First-principles data

According to PET-OMat-S (machine-learned potential), Na2Li2ScNbN4 (Pm) has a maximum zone-centre vibrational frequency of the computational cell of 671.8 cm^-1.
According to SevenNet-0+D3(BJ) (machine-learned potential), ZnPO3 (R3, No. 146) has a maximum zone-centre vibrational frequency of the computational cell of 1173 cm^-1.
At the PET-MAD-S 1.6 (machine-learned potential) level, Si4GeC3 (P-43m, No. 215) shows a maximum zone-centre vibrational frequency of the computational cell of 703.9 cm^-1 and an excess enthalpy over a mechanical mixture of F-43m SiGe and F-43m SiC of 417.4 meV per atom.
At the AM05 level, rhombohedral As shows a maximum zone-centre vibrational frequency of the computational cell of 254.6 cm^-1.
According to MACE-MPA-0+D3(BJ) (machine-learned potential), Ca3AsPO8 (R3m, No. 160) has a maximum zone-centre vibrational frequency of the computational cell of 1012 cm^-1.
According to DFT-PBEsol, NaCl-type ZnSe has a maximum zone-centre vibrational frequency of the computational cell of 170.6 cm^-1.
At the DFT-PBEsol level, ilmenite-type LiTaO3 (R-3, No. 148) shows a maximum zone-centre vibrational frequency of the computational cell of 776.5 cm^-1.
According to SevenNet-l3i5 (machine-learned potential), Hf2Sn2S5O3 (Cm) has a maximum zone-centre vibrational frequency of the computational cell of 672.3 cm^-1.
According to DFT-PBEsol, TiSn2O6 (C222, No. 21) has a maximum zone-centre vibrational frequency of the computational cell of 940.2 cm^-1.
At the PET-MAD-S 1.6+D3(BJ) (machine-learned potential) level, ordered Na0.25Li0.75Cl (Pm-3m, No. 221) shows a maximum zone-centre vibrational frequency of the computational cell of 292.4 cm^-1.
According to Stillinger-Weber (force field), ordered Cd0.75Zn0.25Te (P-43m, No. 215) has a maximum zone-centre vibrational frequency of the computational cell of 249.3 cm^-1.
At the DFT-r2SCAN level, ordered Mg0.5Zn0.5O (P4/mmm, No. 123) shows a maximum zone-centre vibrational frequency of the computational cell of 515.2 cm^-1 and an excess enthalpy over a mechanical mixture of Fm-3m ZnO and Fm-3m MgO of -4.585 meV per atom.